GGA-PBE predicts that Cr [Im-3m] has a K$_{0}$ of 259 GPa. When it is measured, the bulk modulus is 162 GPa (bcc, 298 K, from elastic constants).